Simulation summary

## SrGaAlTeSe3 (Aem2, No. 39)
HISS results
calculated minimum vertical band gap: 2.976 eV